Computed values

HSE gives Nb3AgHg [Fmm2] a density of states within about 0.4 eV of the Fermi level of 0.435 states/eV per atom and an energy of mixing from Nb3Ag2 and Nb3Hg2 in the I4/mmm structure of -26.30 meV/atom.

BEEF-vdW predicts that B2 PdAl [No. 221] has a density of states within about 0.4 eV of the Fermi level of 0.324 states/eV per atom.

HSE predicts that W4Ag [I4/m] has a density of states within about 0.4 eV of the Fermi level of 0.581 states/eV per atom.

LDA gives CuAl2-type Ta2Ni a density of states within about 0.4 eV of the Fermi level of 0.908 states/eV per atom.

MGGAC predicts that Ba2CaPd3Bi4 [P-4m2] has a density of states within about 0.4 eV of the Fermi level of 0.457 states/eV per atom.

HISS gives AgSn2InTe4 [P2/m] a density of states within about 0.4 eV of the Fermi level of 0.294 states/eV per atom.

vdW-DF-cx gives the point defect Cd_Al (next to 10 Al and 3 Co) in Al5 Co2 [No. 194] (1 in 20) a density of states within about 0.4 eV of the Fermi level of 0.371 states/eV per atom.

HSE gives the neutral point defect Vac_Au in Au1 Ga3 Sc2 [No. 156] (36-atom cell) a density of states within about 0.4 eV of the Fermi level of 0.269 states/eV per atom.

GGA-PBEsol predicts that Ni substituting for Ag in Ca2Ag6Zn [P-3m1] (1 in 18) has a density of states within about 0.4 eV of the Fermi level of 0.401 states/eV per atom.

HSE predicts that the point defect Zr_Pt in Al3 Pt2 [No. 164] (1 in 18) has a density of states within about 0.4 eV of the Fermi level of 0.203 states/eV per atom.

GGA-PBEsol gives Cu3 La2 Sn4 Zn1 [No. 115] a density of states within about 0.4 eV of the Fermi level of 0.300 states/eV per atom.

GGA-PBEsol predicts that Ag1 Pd5 Zn4 [No. 123] has a density of states within about 0.4 eV of the Fermi level of 0.256 states/eV per atom.

HSEsol predicts that a neutral Ti-on-Pd antisite (5-fold site) in Sr2TiPd3As4 [P-4m2] (40-atom cell) has a density of states within about 0.4 eV of the Fermi level of 0.372 states/eV per atom.

GGA-PBEsol predicts that the point defect Ag_Pt in Pt3 V1 [No. 221] (1 in 24) has a density of states within about 0.4 eV of the Fermi level of 0.988 states/eV per atom, a spin polarisation near the Fermi level of 70.36 %, a net spin moment of the cell of 10.71 μB and a largest spin moment on one atom of 1.513 μB.

HSE predicts that Al6 Ni5 Pt1 [No. 65] has a density of states within about 0.4 eV of the Fermi level of 0.307 states/eV per atom.

r²SCAN predicts that the point defect B_C in antiperovskite Ni3ZnC (1 in 8) has a density of states within about 0.4 eV of the Fermi level of 0.662 states/eV per atom.

GGA-PBEsol gives the neutral point defect Vac_Ti in Al3 Mn4 Ti2 [No. 164] (36-atom cell) a density of states within about 0.4 eV of the Fermi level of 0.761 states/eV per atom, a spin polarisation near the Fermi level of -30.86 %, a net spin moment of the cell of 15.22 μB and a largest spin moment on one atom of 2.261 μB.

r²SCAN predicts that the point defect Ag_Mg (next to 6 Mg and 8 Y) in Ga1 Mg3 Y4 [No. 123] (1 in 12) has a density of states within about 0.4 eV of the Fermi level of 0.817 states/eV per atom.

GGA-PBEsol gives the neutral point defect Vac_Hf (site 2 of 3) in C4 Hf3 Ti2 W3 [No. 156] (48-atom cell) a density of states within about 0.4 eV of the Fermi level of 0.777 states/eV per atom.

GGA-PBEsol gives a neutral Nb vacancy (site 1 of 3) in Nb5Ir7 [Pmm2] (24-atom cell) a density of states within about 0.4 eV of the Fermi level of 0.780 states/eV per atom.

GGA-PBEsol gives Np4S3O [Pm-3m] a density of states within about 0.4 eV of the Fermi level of 2.543 states/eV per atom, a spin polarisation near the Fermi level of 75.31 %, a shear modulus (Hill average) of 64.88 GPa, a Young's modulus (Hill average) of 163.9 GPa, a highest zone-centre vibration of the computed cell of 344.0 cm⁻¹ and a largest spin moment on one atom of 3.192 μB.

HSE predicts that the neutral point defect Ga_i in B4 Ga1 P5 [No. 160] (40-atom cell) (remark: doubtful: the average over energy may be far from the value at the Fermi level itself, and can even change the other way) has a density of states within about 0.4 eV of the Fermi level of 0.057 states/eV per atom.

HSE gives the point defect Pt_Rh (next to 12 Ir) in Ir7 Rh3 [No. 2] (1 in 9) a density of states within about 0.4 eV of the Fermi level of 0.784 states/eV per atom.

HSE12s gives the point defect As_Ge in Ge1 Ta1 [No. 198] (1 in 16) a density of states within about 0.4 eV of the Fermi level of 0.270 states/eV per atom.